Relaxed structures from a DFT study of a neutral Si atom on Ga's site in clean GaP(001)-2×4 with mixed dimers

They can include metastable forms and reference structures, such as a clean host or a free molecule. Learned potentials proposed many of the starting structures, and made any amorphous part.

A slab (Ga81H24P82Si, net moment 1 μB), relaxed in r2SCAN+rVV10 with the first 56 atoms held:
188
Lattice="15.3776 0 0 0 15.3776 0 0 0 27.5" pbc="T T F"
H 0.835 0 6
H 3.01 0 6
H 6.854 0 6
H 8.524 0 6
H 10.698 0 6
H 14.543 0 6
H 3.01 3.844 6
H 4.679 3.844 6
H 6.854 3.844 6
H 10.698 3.844 6
H 12.368 3.844 6
H 14.543 3.844 6
H 0.835 7.689 6
H 3.01 7.689 6
H 6.854 7.689 6
H 8.524 7.689 6
H 10.698 7.689 6
H 14.543 7.689 6
H 3.01 11.533 6
H 4.679 11.533 6
H 6.854 11.533 6
H 10.698 11.533 6
H 12.368 11.533 6
H 14.543 11.533 6
P 1.922 0 6.929
P 5.767 0 6.929
P 9.611 0 6.929
P 13.455 0 6.929
P 1.922 3.844 6.929
P 5.767 3.844 6.929
P 9.611 3.844 6.929
P 13.455 3.844 6.929
P 1.922 7.689 6.929
P 5.767 7.689 6.929
P 9.611 7.689 6.929
P 13.455 7.689 6.929
P 1.922 11.533 6.929
P 5.767 11.533 6.929
P 9.611 11.533 6.929
P 13.455 11.533 6.929
Ga 1.922 1.922 8.288
Ga 5.767 1.922 8.288
Ga 9.611 1.922 8.288
Ga 13.455 1.922 8.288
Ga 1.922 5.767 8.288
Ga 5.767 5.767 8.288
Ga 9.611 5.767 8.288
Ga 13.455 5.767 8.288
Ga 1.922 9.611 8.288
Ga 5.767 9.611 8.288
Ga 9.611 9.611 8.288
Ga 13.455 9.611 8.288
Ga 1.922 13.455 8.288
Ga 5.767 13.455 8.288
Ga 9.611 13.455 8.288
Ga 13.455 13.455 8.288
P 0.017 1.943 9.644
P 3.85 1.889 9.65
P 7.707 1.947 9.639
P 0.017 5.742 9.642
P 7.707 5.74 9.638
P 0.017 9.634 9.645
P 3.85 9.58 9.65
P 7.707 9.64 9.639
P 0.017 13.431 9.643
P 7.707 13.429 9.638
P 11.562 1.89 9.652
P 3.852 5.799 9.651
P 11.562 5.799 9.653
P 11.562 9.581 9.652
P 3.851 13.488 9.652
P 11.563 13.488 9.656
Ga 0.079 3.843 11.013
Ga 3.853 3.843 10.98
Ga 7.772 3.844 11.014
Ga 11.601 3.843 10.983
Ga 0.037 7.687 10.988
Ga 3.895 7.691 11.048
Ga 7.729 7.69 10.972
Ga 11.643 7.692 11.049
Ga 0.08 11.534 11.017
Ga 3.853 11.533 10.984
Ga 7.772 11.536 11.017
Ga 11.605 11.533 10.988
Ga 0.037 15.374 10.992
Ga 7.729 15.376 10.975
Ga 3.894 0.001 11.051
Ga 11.645 0.002 11.054
P 9.67 0.003 12.333
P 5.802 3.839 12.303
P 9.696 3.843 12.346
P 9.67 7.693 12.33
P 5.801 11.535 12.309
P 9.697 11.533 12.348
P 5.827 0 12.364
P 1.953 3.843 12.394
P 13.541 3.844 12.364
P 1.938 7.687 12.391
P 5.828 7.696 12.36
P 13.556 7.687 12.427
P 1.953 11.536 12.4
P 13.544 11.531 12.373
P 1.937 15.373 12.396
P 13.559 15.375 12.436
Ga 5.821 1.939 13.686
Ga 9.671 1.925 13.695
Ga 5.811 5.749 13.666
Ga 9.686 5.768 13.682
Ga 5.823 9.635 13.687
Ga 9.674 9.614 13.693
Ga 5.804 13.438 13.685
Ga 9.684 13.456 13.687
Ga 1.925 1.929 13.762
Ga 13.572 1.95 13.77
Ga 13.559 5.741 13.768
Ga 1.927 5.757 13.764
Ga 1.924 9.617 13.762
Ga 13.572 9.629 13.772
Ga 1.927 13.446 13.778
Ga 13.565 13.428 13.781
P 3.885 1.941 15.029
P 11.61 1.941 15.04
P 7.743 1.957 15.03
P 3.89 5.738 15.029
P 7.743 5.747 14.985
P 3.885 9.634 15.029
P 7.747 9.648 15.029
P 11.61 9.627 15.043
P 7.743 13.436 14.995
P 11.607 5.741 15.054
P 3.883 13.431 15.059
P 11.606 13.426 15.059
P 0.053 5.755 15.242
P 0.065 1.948 15.252
P 0.066 9.614 15.255
P 0.058 13.443 15.261
Ga 3.878 0.014 16.343
Ga 11.619 0.005 16.346
Ga 3.888 7.683 16.313
Ga 7.747 7.678 16.297
Ga 7.74 15.369 16.308
Ga 3.945 3.84 16.418
Ga 11.545 3.83 16.44
Ga 7.744 3.879 16.401
Ga 11.62 7.692 16.35
Ga 3.935 11.514 16.44
Ga 11.542 11.514 16.447
Ga 7.746 11.564 16.409
Ga 0.058 0.014 16.641
Ga 0.045 7.676 16.649
Ga 0.049 3.861 16.687
Ga 0.06 11.523 16.686
P 9.668 7.639 17.613
P 5.815 7.664 17.596
P 5.818 15.341 17.624
P 9.669 15.332 17.614
P 5.864 3.876 17.789
P 9.607 3.871 17.798
P 5.872 11.569 17.803
P 9.607 11.557 17.814
P 2.123 7.649 17.941
P 13.412 0.036 17.974
P 2.084 0.062 17.967
P 13.384 3.825 18.024
P 2.134 3.891 17.994
P 13.404 7.714 17.987
P 2.097 11.487 18.021
P 13.391 11.499 18.019
Ga 3.125 13.485 18.839
Ga 12.36 13.477 18.842
Ga 12.319 5.789 18.866
Ga 9.553 1.841 19.025
Ga 3.28 1.942 19.003
Ga 5.963 1.854 19.024
Ga 12.218 1.903 18.975
Si 2.914 5.793 19.036
Ga 5.946 9.539 19.021
Ga 9.527 9.517 19.03
Ga 3.276 9.558 18.993
Ga 12.207 9.588 18.985
Ga 5.493 5.835 19.128
Ga 9.792 5.821 19.21
Ga 5.63 13.518 19.213
Ga 9.857 13.513 19.211
Ga 7.628 6.755 20.121
Ga 7.745 14.48 20.139
P 7.753 1.441 20.532
P 7.721 9.098 20.528

A slab (Ga81H24P82Si, net moment 1 μB), relaxed in r2SCAN+rVV10 with the first 56 atoms held:
188
Lattice="15.3776 0 0 0 15.3776 0 0 0 27.5" pbc="T T F"
H 0.835 0 6
H 3.01 0 6
H 6.854 0 6
H 8.524 0 6
H 10.698 0 6
H 14.543 0 6
H 3.01 3.844 6
H 4.679 3.844 6
H 6.854 3.844 6
H 10.698 3.844 6
H 12.368 3.844 6
H 14.543 3.844 6
H 0.835 7.689 6
H 3.01 7.689 6
H 6.854 7.689 6
H 8.524 7.689 6
H 10.698 7.689 6
H 14.543 7.689 6
H 3.01 11.533 6
H 4.679 11.533 6
H 6.854 11.533 6
H 10.698 11.533 6
H 12.368 11.533 6
H 14.543 11.533 6
P 1.922 0 6.929
P 5.767 0 6.929
P 9.611 0 6.929
P 13.455 0 6.929
P 1.922 3.844 6.929
P 5.767 3.844 6.929
P 9.611 3.844 6.929
P 13.455 3.844 6.929
P 1.922 7.689 6.929
P 5.767 7.689 6.929
P 9.611 7.689 6.929
P 13.455 7.689 6.929
P 1.922 11.533 6.929
P 5.767 11.533 6.929
P 9.611 11.533 6.929
P 13.455 11.533 6.929
Ga 1.922 1.922 8.288
Ga 5.767 1.922 8.288
Ga 9.611 1.922 8.288
Ga 13.455 1.922 8.288
Ga 1.922 5.767 8.288
Ga 5.767 5.767 8.288
Ga 9.611 5.767 8.288
Ga 13.455 5.767 8.288
Ga 1.922 9.611 8.288
Ga 5.767 9.611 8.288
Ga 9.611 9.611 8.288
Ga 13.455 9.611 8.288
Ga 1.922 13.455 8.288
Ga 5.767 13.455 8.288
Ga 9.611 13.455 8.288
Ga 13.455 13.455 8.288
P 0.018 1.943 9.644
P 7.706 1.948 9.639
P 0.018 5.743 9.642
P 7.706 5.739 9.637
P 0.018 9.634 9.644
P 3.851 9.581 9.649
P 7.706 9.64 9.638
P 0.018 13.431 9.641
P 7.706 13.428 9.639
P 3.852 1.892 9.653
P 11.561 1.893 9.654
P 3.852 5.799 9.65
P 11.561 5.798 9.652
P 11.562 9.582 9.65
P 3.854 13.484 9.655
P 11.56 13.485 9.656
Ga 0.079 3.845 11.013
Ga 3.854 3.847 10.986
Ga 7.77 3.845 11.013
Ga 11.599 3.848 10.988
Ga 0.037 7.687 10.989
Ga 3.887 7.692 11.044
Ga 7.73 7.689 10.967
Ga 11.654 7.692 11.043
Ga 0.079 11.535 11.015
Ga 3.856 11.529 10.991
Ga 7.773 11.534 11.017
Ga 11.602 11.53 10.992
Ga 0.038 15.374 10.991
Ga 7.729 15.376 10.976
Ga 3.895 0 11.05
Ga 11.645 0.001 11.051
P 9.67 0 12.329
P 5.807 3.847 12.315
P 9.675 7.694 12.318
P 5.811 11.526 12.319
P 5.827 0.001 12.364
P 1.954 3.846 12.396
P 9.686 3.849 12.352
P 13.541 3.847 12.363
P 1.938 7.687 12.394
P 5.824 7.693 12.351
P 13.559 7.687 12.429
P 1.954 11.536 12.4
P 9.69 11.527 12.356
P 13.543 11.538 12.367
P 1.94 15.372 12.393
P 13.558 15.371 12.43
Ga 5.821 1.939 13.69
Ga 9.677 1.921 13.689
Ga 5.793 5.762 13.672
Ga 9.706 5.781 13.676
Ga 5.812 9.617 13.69
Ga 9.698 9.6 13.693
Ga 5.811 13.438 13.686
Ga 9.696 13.457 13.689
Ga 1.923 1.928 13.758
Ga 13.571 1.945 13.759
Ga 13.563 5.74 13.773
Ga 1.917 5.758 13.77
Ga 1.911 9.62 13.764
Ga 13.574 9.638 13.764
Ga 1.922 13.447 13.779
Ga 13.562 13.43 13.786
P 3.883 1.937 15.031
P 11.613 1.936 15.03
P 7.749 1.964 15.021
P 3.883 5.732 15.044
P 7.746 5.801 15.002
P 3.882 9.643 15.027
P 11.617 9.642 15.039
P 3.886 13.43 15.05
P 7.751 13.418 14.988
P 11.606 5.746 15.053
P 7.754 9.593 15.053
P 11.607 13.415 15.063
P 0.061 1.94 15.236
P 0.055 9.633 15.247
P 0.054 5.756 15.251
P 0.059 13.443 15.261
Ga 3.883 0.004 16.344
Ga 11.626 -0.001 16.339
Ga 3.904 7.698 16.303
Si 7.766 7.679 16.282
Ga 11.613 7.712 16.338
Ga 7.752 15.362 16.303
Ga 3.941 3.819 16.434
Ga 11.548 3.823 16.427
Ga 7.755 3.876 16.41
Ga 3.944 11.526 16.443
Ga 7.776 11.563 16.443
Ga 11.567 11.505 16.481
Ga 0.056 0.014 16.636
Ga 0.017 7.697 16.638
Ga 0.06 3.842 16.679
Ga 0.029 11.535 16.708
P 5.905 7.66 17.541
P 9.602 7.681 17.553
P 5.828 15.332 17.613
P 9.678 15.335 17.607
P 5.884 3.864 17.786
P 9.616 3.869 17.792
P 9.629 11.547 17.823
P 5.886 11.566 17.796
P 2.102 7.727 17.928
P 2.089 0.036 17.966
P 13.416 0.043 17.967
P 2.11 3.821 18.019
P 13.39 3.817 18.006
P 13.372 7.771 17.963
P 2.106 11.504 18.02
P 13.384 11.471 18.034
Ga 3.166 5.808 18.796
Ga 12.374 5.82 18.774
Ga 3.149 13.478 18.846
Ga 12.404 13.46 18.826
Ga 3.301 9.582 18.934
Ga 5.957 1.835 19.027
Ga 9.559 1.838 19.023
Ga 3.287 1.9 18.974
Ga 12.22 1.902 18.969
Ga 5.98 9.54 19.026
Ga 9.658 9.529 19.096
Ga 5.686 5.825 19.174
Ga 9.866 5.834 19.162
Ga 5.657 13.517 19.216
Ga 9.9 13.512 19.196
Ga 12.368 9.576 19.407
Ga 7.781 6.822 20.115
Ga 7.789 14.471 20.13
P 7.759 1.434 20.528
P 7.758 9.137 20.531

A slab (Ga81H24P82Si, net moment 1 μB), relaxed in r2SCAN+rVV10 with the first 56 atoms held:
188
Lattice="15.3776 0 0 0 15.3776 0 0 0 27.5" pbc="T T F"
H 0.835 0 6
H 3.01 0 6
H 6.854 0 6
H 8.524 0 6
H 10.698 0 6
H 14.543 0 6
H 3.01 3.844 6
H 4.679 3.844 6
H 6.854 3.844 6
H 10.698 3.844 6
H 12.368 3.844 6
H 14.543 3.844 6
H 0.835 7.689 6
H 3.01 7.689 6
H 6.854 7.689 6
H 8.524 7.689 6
H 10.698 7.689 6
H 14.543 7.689 6
H 3.01 11.533 6
H 4.679 11.533 6
H 6.854 11.533 6
H 10.698 11.533 6
H 12.368 11.533 6
H 14.543 11.533 6
P 1.922 0 6.929
P 5.767 0 6.929
P 9.611 0 6.929
P 13.455 0 6.929
P 1.922 3.844 6.929
P 5.767 3.844 6.929
P 9.611 3.844 6.929
P 13.455 3.844 6.929
P 1.922 7.689 6.929
P 5.767 7.689 6.929
P 9.611 7.689 6.929
P 13.455 7.689 6.929
P 1.922 11.533 6.929
P 5.767 11.533 6.929
P 9.611 11.533 6.929
P 13.455 11.533 6.929
Ga 1.922 1.922 8.288
Ga 5.767 1.922 8.288
Ga 9.611 1.922 8.288
Ga 13.455 1.922 8.288
Ga 1.922 5.767 8.288
Ga 5.767 5.767 8.288
Ga 9.611 5.767 8.288
Ga 13.455 5.767 8.288
Ga 1.922 9.611 8.288
Ga 5.767 9.611 8.288
Ga 9.611 9.611 8.288
Ga 13.455 9.611 8.288
Ga 1.922 13.455 8.288
Ga 5.767 13.455 8.288
Ga 9.611 13.455 8.288
Ga 13.455 13.455 8.288
P 0.018 1.943 9.644
P 7.707 1.948 9.639
P 0.017 5.743 9.642
P 7.706 5.739 9.637
P 0.018 9.634 9.644
P 3.85 9.581 9.649
P 7.706 9.64 9.637
P 0.017 13.431 9.641
P 7.706 13.428 9.639
P 3.853 1.892 9.653
P 11.561 1.893 9.653
P 3.852 5.798 9.65
P 11.561 5.799 9.652
P 11.562 9.582 9.65
P 3.853 13.485 9.655
P 11.56 13.484 9.656
Ga 7.726 -0.002 10.975
Ga 11.644 0.001 11.05
Ga 0.083 3.845 11.013
Ga 3.856 3.847 10.988
Ga 7.77 3.845 11.013
Ga 11.601 3.847 10.987
Ga 0.041 7.687 10.989
Ga 3.886 7.691 11.044
Ga 7.725 7.689 10.967
Ga 11.653 7.692 11.043
Ga 0.082 11.535 11.015
Ga 3.854 11.529 10.992
Ga 7.767 11.534 11.017
Ga 11.6 11.529 10.992
Ga 0.04 15.374 10.991
Ga 3.894 0 11.052
P 9.67 0.001 12.328
P 5.81 3.848 12.317
P 9.673 7.694 12.315
P 5.807 11.527 12.321
P 5.827 0 12.364
P 1.956 3.847 12.397
P 9.689 3.847 12.351
P 13.543 3.846 12.362
P 1.938 7.686 12.396
P 5.822 7.694 12.353
P 13.559 7.688 12.428
P 1.954 11.537 12.401
P 9.686 11.526 12.354
P 13.543 11.536 12.366
P 1.939 15.37 12.396
P 13.557 15.373 12.427
Ga 5.817 1.939 13.688
Ga 9.672 1.921 13.69
Ga 5.788 5.763 13.676
Ga 9.701 5.781 13.671
Ga 5.796 9.618 13.694
Ga 9.681 9.599 13.689
Ga 5.798 13.438 13.689
Ga 9.682 13.456 13.686
Ga 1.922 1.927 13.759
Ga 13.57 1.946 13.758
Ga 13.577 5.741 13.769
Ga 1.931 5.757 13.774
Ga 1.919 9.621 13.765
Ga 13.583 9.638 13.764
Ga 1.932 13.446 13.786
Ga 13.572 13.43 13.779
P 3.881 1.937 15.03
P 11.61 1.936 15.031
P 7.745 1.964 15.021
P 11.612 5.732 15.042
P 7.749 5.801 15.002
P 3.876 9.643 15.039
P 11.612 9.642 15.027
P 7.743 13.417 14.988
P 11.608 13.431 15.049
P 3.889 5.746 15.054
P 7.741 9.593 15.053
P 3.887 13.413 15.064
P 0.054 1.941 15.237
P 0.06 9.633 15.247
P 0.062 5.756 15.251
P 0.057 13.442 15.261
Ga 3.877 -0.002 16.337
Ga 11.619 0.004 16.345
Ga 3.889 7.713 16.337
Si 7.726 7.679 16.283
Ga 11.598 7.697 16.304
Ga 7.738 15.362 16.303
Ga 3.938 3.824 16.428
Ga 11.545 3.819 16.432
Ga 7.744 3.876 16.41
Ga 11.542 11.526 16.441
Ga 7.724 11.563 16.444
Ga 3.919 11.504 16.484
Ga 0.055 0.014 16.636
Ga 0.094 7.697 16.639
Ga 0.063 3.842 16.679
Ga 0.094 11.534 16.709
P 9.592 7.66 17.537
P 5.894 7.681 17.558
P 5.818 15.334 17.613
P 9.668 15.332 17.606
P 5.877 3.87 17.787
P 9.609 3.864 17.791
P 5.865 11.547 17.819
P 9.608 11.565 17.802
P 13.393 7.727 17.935
P 2.08 0.043 17.959
P 13.408 0.034 17.973
P 2.104 3.817 18.013
P 13.383 3.821 18.012
P 2.123 7.772 17.956
P 2.109 11.469 18.042
P 13.385 11.502 18.013
Ga 3.121 5.824 18.772
Ga 12.328 5.805 18.797
Ga 3.091 13.461 18.824
Ga 12.344 13.475 18.847
Ga 12.197 9.582 18.938
Ga 5.939 1.841 19.023
Ga 9.542 1.833 19.026
Ga 3.277 1.9 18.967
Ga 12.208 1.9 18.971
Ga 9.523 9.537 19.029
Ga 5.841 9.532 19.096
Ga 5.629 5.833 19.162
Ga 9.809 5.828 19.174
Ga 5.594 13.509 19.197
Ga 9.836 13.519 19.214
Ga 3.128 9.571 19.413
Ga 7.713 6.823 20.114
Ga 7.705 14.471 20.129
P 7.739 1.433 20.528
P 7.742 9.138 20.531

A slab (Ga81H24P82Si, net moment 1 μB), relaxed in r2SCAN+rVV10 with the first 56 atoms held:
188
Lattice="15.3776 0 0 0 15.3776 0 0 0 27.5" pbc="T T F"
H 0.835 0 6
H 3.01 0 6
H 6.854 0 6
H 8.524 0 6
H 10.698 0 6
H 14.543 0 6
H 3.01 3.844 6
H 4.679 3.844 6
H 6.854 3.844 6
H 10.698 3.844 6
H 12.368 3.844 6
H 14.543 3.844 6
H 0.835 7.689 6
H 3.01 7.689 6
H 6.854 7.689 6
H 8.524 7.689 6
H 10.698 7.689 6
H 14.543 7.689 6
H 3.01 11.533 6
H 4.679 11.533 6
H 6.854 11.533 6
H 10.698 11.533 6
H 12.368 11.533 6
H 14.543 11.533 6
P 1.922 0 6.929
P 5.767 0 6.929
P 9.611 0 6.929
P 13.455 0 6.929
P 1.922 3.844 6.929
P 5.767 3.844 6.929
P 9.611 3.844 6.929
P 13.455 3.844 6.929
P 1.922 7.689 6.929
P 5.767 7.689 6.929
P 9.611 7.689 6.929
P 13.455 7.689 6.929
P 1.922 11.533 6.929
P 5.767 11.533 6.929
P 9.611 11.533 6.929
P 13.455 11.533 6.929
Ga 1.922 1.922 8.288
Ga 5.767 1.922 8.288
Ga 9.611 1.922 8.288
Ga 13.455 1.922 8.288
Ga 1.922 5.767 8.288
Ga 5.767 5.767 8.288
Ga 9.611 5.767 8.288
Ga 13.455 5.767 8.288
Ga 1.922 9.611 8.288
Ga 5.767 9.611 8.288
Ga 9.611 9.611 8.288
Ga 13.455 9.611 8.288
Ga 1.922 13.455 8.288
Ga 5.767 13.455 8.288
Ga 9.611 13.455 8.288
Ga 13.455 13.455 8.288
P 0.018 1.943 9.644
P 3.851 1.888 9.65
P 7.706 1.947 9.638
P 0.018 5.742 9.641
P 7.706 5.741 9.637
P 0.017 9.635 9.643
P 7.706 9.638 9.639
P 0.018 13.43 9.64
P 7.706 13.431 9.639
P 11.562 1.889 9.651
P 3.852 5.799 9.651
P 11.561 5.799 9.652
P 3.852 9.577 9.652
P 11.56 9.578 9.654
P 3.854 13.491 9.655
P 11.56 13.491 9.656
Ga 7.731 0.001 10.977
Ga 0.079 3.844 11.012
Ga 3.845 3.842 10.977
Ga 7.773 3.845 11.009
Ga 11.611 3.843 10.979
Ga 0.037 7.687 10.986
Ga 7.728 7.689 10.973
Ga 0.079 11.534 11.015
Ga 3.852 11.534 10.983
Ga 7.771 11.535 11.016
Ga 11.604 11.533 10.985
Ga 0.038 15.372 10.989
Ga 3.899 0.006 11.059
Ga 11.643 0.005 11.058
Ga 3.898 7.687 11.054
Ga 11.64 7.687 11.055
P 9.664 0.011 12.343
P 5.799 3.842 12.297
P 9.699 3.842 12.336
P 9.66 7.686 12.339
P 5.8 11.534 12.306
P 9.695 11.534 12.343
P 5.838 0.011 12.376
P 1.952 3.843 12.396
P 13.544 3.844 12.364
P 1.939 7.686 12.39
P 5.835 7.688 12.373
P 13.556 7.686 12.426
P 1.954 11.536 12.396
P 13.543 11.538 12.365
P 1.938 15.37 12.394
P 13.559 15.37 12.429
Ga 9.698 1.94 13.697
Ga 5.812 1.959 13.692
Ga 5.794 5.735 13.674
Ga 9.706 5.753 13.681
Ga 5.821 9.636 13.69
Ga 9.676 9.617 13.689
Ga 5.809 13.436 13.684
Ga 9.694 13.454 13.687
Ga 1.909 1.925 13.76
Ga 13.576 1.941 13.761
Ga 13.563 5.742 13.77
Ga 1.916 5.758 13.765
Ga 1.922 9.619 13.758
Ga 13.572 9.637 13.759
Ga 1.92 13.444 13.779
Ga 13.563 13.428 13.786
P 3.878 1.931 15.023
P 11.621 1.929 15.037
P 3.879 5.749 15.039
P 7.745 5.692 15.01
P 3.882 9.638 15.03
P 7.749 9.64 15.021
P 11.613 9.638 15.029
P 3.885 13.426 15.048
P 7.75 13.447 14.984
P 7.753 2.006 15.06
P 11.61 5.733 15.053
P 11.606 13.441 15.061
P 0.056 1.93 15.245
P 0.055 5.754 15.248
P 0.061 9.623 15.238
P 0.059 13.446 15.263
Ga 3.88 7.704 16.331
Ga 7.749 7.678 16.308
Ga 11.627 7.7 16.326
Ga 3.88 15.376 16.34
Ga 7.767 15.364 16.337
Ga 11.639 0.014 16.379
Ga 3.953 3.827 16.396
Ga 11.557 3.806 16.434
Si 7.772 3.871 16.387
Ga 3.944 11.52 16.444
Ga 11.548 11.524 16.439
Ga 7.757 11.569 16.407
Ga 0.054 7.694 16.635
Ga 0.022 0.005 16.667
Ga 0.025 3.841 16.678
Ga 0.062 11.524 16.682
P 5.824 7.655 17.599
P 9.678 7.659 17.592
P 5.825 15.326 17.605
P 9.683 15.348 17.623
P 9.56 3.844 17.739
P 5.951 3.862 17.72
P 5.886 11.565 17.799
P 9.617 11.571 17.807
P 2.091 0.039 17.964
P 13.397 0.082 17.991
P 2.117 3.81 17.984
P 13.365 3.776 18.007
P 2.095 7.719 17.964
P 13.406 7.727 17.964
P 2.105 11.507 18.022
P 13.397 11.502 18.01
Ga 3.162 5.772 18.792
Ga 12.382 5.757 18.773
Ga 3.154 13.486 18.848
Ga 12.399 13.503 18.823
Ga 3.302 1.91 18.942
Ga 5.979 1.825 19.016
Ga 5.952 9.533 19.026
Ga 9.558 9.536 19.021
Ga 3.285 9.594 18.973
Ga 12.22 9.597 18.971
Ga 9.659 1.834 19.086
Ga 9.877 5.818 19.145
Ga 5.671 5.823 19.169
Ga 5.665 13.517 19.218
Ga 9.897 13.526 19.208
Ga 12.369 1.918 19.416
Ga 7.784 6.777 20.102
Ga 7.786 14.504 20.136
P 7.758 1.459 20.522
P 7.756 9.107 20.522

A slab (Ga81H24P82Si, net moment 1 μB), relaxed in r2SCAN+rVV10 with the first 56 atoms held:
188
Lattice="15.3776 0 0 0 15.3776 0 0 0 27.5" pbc="T T F"
H 0.835 0 6
H 3.01 0 6
H 6.854 0 6
H 8.524 0 6
H 10.698 0 6
H 14.543 0 6
H 3.01 3.844 6
H 4.679 3.844 6
H 6.854 3.844 6
H 10.698 3.844 6
H 12.368 3.844 6
H 14.543 3.844 6
H 0.835 7.689 6
H 3.01 7.689 6
H 6.854 7.689 6
H 8.524 7.689 6
H 10.698 7.689 6
H 14.543 7.689 6
H 3.01 11.533 6
H 4.679 11.533 6
H 6.854 11.533 6
H 10.698 11.533 6
H 12.368 11.533 6
H 14.543 11.533 6
P 1.922 0 6.929
P 5.767 0 6.929
P 9.611 0 6.929
P 13.455 0 6.929
P 1.922 3.844 6.929
P 5.767 3.844 6.929
P 9.611 3.844 6.929
P 13.455 3.844 6.929
P 1.922 7.689 6.929
P 5.767 7.689 6.929
P 9.611 7.689 6.929
P 13.455 7.689 6.929
P 1.922 11.533 6.929
P 5.767 11.533 6.929
P 9.611 11.533 6.929
P 13.455 11.533 6.929
Ga 1.922 1.922 8.288
Ga 5.767 1.922 8.288
Ga 9.611 1.922 8.288
Ga 13.455 1.922 8.288
Ga 1.922 5.767 8.288
Ga 5.767 5.767 8.288
Ga 9.611 5.767 8.288
Ga 13.455 5.767 8.288
Ga 1.922 9.611 8.288
Ga 5.767 9.611 8.288
Ga 9.611 9.611 8.288
Ga 13.455 9.611 8.288
Ga 1.922 13.455 8.288
Ga 5.767 13.455 8.288
Ga 9.611 13.455 8.288
Ga 13.455 13.455 8.288
P 0.02 1.946 9.649
P 7.705 1.949 9.641
P 11.562 1.889 9.649
P 0.018 5.742 9.642
P 7.706 5.739 9.638
P 3.852 5.799 9.65
P 0.018 9.635 9.644
P 3.85 9.581 9.648
P 7.706 9.64 9.638
P 11.562 9.581 9.65
P 0.02 13.427 9.646
P 7.704 13.427 9.642
P 3.85 1.89 9.65
P 11.561 5.8 9.651
P 3.851 13.487 9.652
P 11.561 13.488 9.651
Ga 7.725 -0.001 10.978
Ga 11.643 0 11.048
Ga 0.085 3.849 11.021
Ga 3.853 3.844 10.98
Ga 7.77 3.846 11.019
Ga 11.602 3.842 10.977
Ga 0.031 7.687 10.984
Ga 3.895 7.692 11.043
Ga 7.735 7.69 10.967
Ga 11.644 7.692 11.047
Ga 0.085 11.529 11.025
Ga 3.852 11.532 10.985
Ga 7.766 11.532 11.024
Ga 11.602 11.534 10.983
Ga 0.039 15.374 10.992
Ga 3.894 0.001 11.052
P 9.67 0.002 12.328
P 5.795 3.845 12.313
P 9.698 3.841 12.342
P 9.671 7.695 12.328
P 5.791 11.528 12.32
P 9.696 11.533 12.345
P 5.823 0.002 12.368
P 13.539 3.844 12.359
P 1.966 3.855 12.408
P 1.936 7.687 12.383
P 5.83 7.695 12.351
P 13.554 7.688 12.427
P 1.964 11.528 12.413
P 13.54 11.536 12.365
P 1.94 15.37 12.396
P 13.555 15.371 12.427
Ga 5.819 1.942 13.693
Ga 9.671 1.922 13.689
Ga 5.828 5.76 13.667
Ga 9.693 5.766 13.674
Ga 5.835 9.62 13.691
Ga 9.674 9.616 13.692
Ga 5.8 13.438 13.691
Ga 9.684 13.457 13.684
Ga 1.92 1.928 13.76
Ga 13.562 1.944 13.756
Ga 13.559 5.738 13.765
Ga 1.92 5.776 13.775
Ga 1.909 9.601 13.769
Ga 13.565 9.638 13.763
Ga 1.931 13.446 13.787
Ga 13.566 13.429 13.78
P 11.607 1.938 15.034
P 3.877 1.954 15.034
P 7.746 1.953 15.025
P 7.754 5.741 14.98
P 11.608 9.63 15.04
P 7.749 9.655 15.031
P 7.744 13.433 14.989
P 11.608 5.739 15.052
P 3.901 5.807 15.068
P 3.886 9.578 15.062
P 3.886 13.401 15.065
P 11.606 13.428 15.054
P 0.051 1.936 15.23
P 0.051 5.748 15.24
P 0.051 9.64 15.241
P 0.056 13.442 15.257
Ga 3.875 -0.001 16.341
Ga 11.617 0.004 16.345
Si 3.896 7.704 16.334
Ga 7.723 7.679 16.279
Ga 11.615 7.693 16.344
Ga 7.74 15.364 16.303
Ga 3.935 3.84 16.449
Ga 11.543 3.825 16.436
Ga 7.75 3.871 16.397
Ga 11.544 11.518 16.445
Ga 7.73 11.572 16.421
Ga 3.917 11.492 16.502
Ga 0.05 0.012 16.634
Ga 0.075 7.694 16.604
Ga 0.051 3.833 16.671
Ga 0.083 11.541 16.709
P 9.648 7.648 17.604
P 5.76 7.672 17.568
P 5.817 15.336 17.613
P 9.668 15.332 17.611
P 5.878 3.874 17.787
P 9.61 3.872 17.801
P 2.19 7.759 17.831
P 5.869 11.551 17.811
P 9.607 11.567 17.804
P 2.075 0.039 17.959
P 13.408 0.036 17.971
P 2.085 3.81 18.015
P 13.39 3.813 18.008
P 13.431 7.73 17.963
P 2.099 11.468 18.042
P 13.392 11.504 18.012
Ga 3.138 5.785 18.795
Ga 12.368 5.799 18.827
Ga 3.09 13.46 18.829
Ga 12.353 13.475 18.843
Ga 5.938 1.843 19.022
Ga 9.539 1.838 19.023
Ga 3.272 1.892 18.975
Ga 12.21 1.9 18.976
Ga 9.504 9.534 19.016
Ga 12.21 9.592 18.988
Ga 5.756 9.544 19.087
Ga 5.624 5.832 19.175
Ga 9.86 5.826 19.2
Ga 5.596 13.508 19.195
Ga 9.844 13.517 19.215
Ga 3.088 9.574 19.427
Ga 7.746 6.808 20.098
Ga 7.712 14.47 20.127
P 7.736 1.433 20.526
P 7.684 9.118 20.477
